First-principles data

We ran LDA on Ta2Li (P21/m) (at 20 GPa) and found that its N(E) within ~0.2 eV of EF is 0.759 states/eV per atom. When In2GaAsBi2 (Imm2) is calculated with HSE06, the N(E) within ~0.2 eV of EF is 0.030 states/eV per atom. When ZrAl3-type Pd3In (I4/mmm) is calculated with HSEsol+SOC, the N(E) within ~0.2 eV of EF is 0.138 states/eV per atom. When CuAlTe2 (R3m) (+4.5% uniaxial strain along [1-100]) is calculated with r2SCAN-L, the N(E) within ~0.2 eV of EF is 0.104 states/eV per atom, the strain-induced change in total energy is 9.634 meV atom⁻¹ and the tension-positive uniaxial stress is 2.640 GPa.